α-Ti (P63/mmc), (11-20) surface, 7.3 Å film by DFT (LDA) (remark: doubtful: it includes the strain energy of another functional's geometry) → E_surf 2.20 J/m2 [experiment: Ti (P63/mmc): mean surface energy = 1.7 J/m²]
phi-In2Ag(101) surface (I4/mcm), d_slab = 6.6 Å by DFT-PBE → E_surf 0.47 J/m2
PtS2(001) surface (Pnnm), d_slab = 9.2 Å by DFT-PBEsol → E_surf 0.63 J/m2
LiPbOI (C2/m), (010) surface, 10.1 Å film by r²SCAN+rVV10 (remark: doubtful: it includes the strain energy of another functional's geometry) → E_surf 0.33 J/m2
CuPt-ordered GaAs0.5Sb0.5(11-20) surface (R3m), d_slab = 8.5 Å by DFT-r2SCAN (remark: doubtful: it includes the strain energy of another functional's geometry) → E_surf 0.57 J/m2
TiTa3(010) surface (Cmmm), d_slab = 7.0 Å by DFT (LDA) (remark: doubtful: it includes the strain energy of another functional's geometry) → E_surf 2.70 J/m2
Sn2GeSeTe2 (P3m1), (11-20) surface, 8.5 Å film by DFT-r2SCAN → E_surf 0.22 J/m2
ordered HgS0.5Se0.5(11-20) surface (P3m1), d_slab = 8.5 Å by RPBE (remark: doubtful: it includes the strain energy of another functional's geometry) → E_surf 0.06 J/m2